SnSO₄ (stannous sulfate) (Pnma, No. 62) by HSE06, of the electrons alone, at long wavelengths => optical birefringence 0.078, refraction index 1.695
NiAs₂ (nickel diarsenide) (C2/c, No. 15) by r2SCAN, of the electrons alone, at long wavelengths => optical birefringence 0.439, refraction index 4.987
HgUO₄ (R3̄m, No. 166) by r2SCAN, of the electrons alone, at long wavelengths => optical birefringence 0.079, refraction index 2.743
TlBi(IO₃)₄ (P2₁2₁2, No. 18) by r2SCAN, of the electrons alone, at long wavelengths => optical birefringence 0.027, refraction index 2.182
CaCS₃ (R3̄c, No. 167) by HSE06, of the electrons alone, at long wavelengths => optical birefringence 0.413, refraction index 2.051
NaTl2ScF6 (Fm-3m) by r2SCAN, of the electrons alone, at long wavelengths => optical birefringence 0.000, refraction index 1.710
TlGaTe2 (I4/mcm) by r2SCAN, of the electrons alone, at long wavelengths => optical birefringence 0.161, refraction index 3.427
PbY₂Br₄Cl₄ (C2/m, No. 12) by r2SCAN, of the electrons alone, at long wavelengths => optical birefringence 0.196, refraction index 1.845
ThOS (P4/nmm) by r2SCAN, of the electrons alone => optical birefringence 0.081, refraction index 2.591
CaBiO₂Cl (P2₁/m, No. 11) by HSE06, of the electrons alone, at long wavelengths => optical birefringence 0.138, refraction index 1.894
Mg₃TeO₆ (magnesium orthotellurate) (R3̄, No. 148) by HSE06, of the electrons alone, at long wavelengths => optical birefringence 0.013, refraction index 1.737
ScSbO3 (R-3) by r2SCAN, of the electrons alone, at long wavelengths => optical birefringence 0.162, refraction index 1.994
GeSbSe₂Br (R3m, No. 160) by r2SCAN, of the electrons alone, at long wavelengths => optical birefringence 0.784, refraction index 3.604
HfOCl₂ (Immm, No. 71) by r2SCAN, of the electrons alone, at long wavelengths => optical birefringence 0.280, refraction index 1.917
β-gallium(II) sulfide (P6₃/mmc, No. 194) by r2SCAN, of the electrons alone, at long wavelengths => optical birefringence 0.325, refraction index 2.421 [expt.: refractive index 2.715 (at 633 nm)]
LiYCl2 (P63/mmc) by r2SCAN, of the electrons alone => optical birefringence 1.689, refraction index 3.392